Calculated properties

TiAgAl2 (space group P4/mmm), at 1.5 GPa
functional: DFT (PBE)
cell volume per atom: 16 Å³ per atom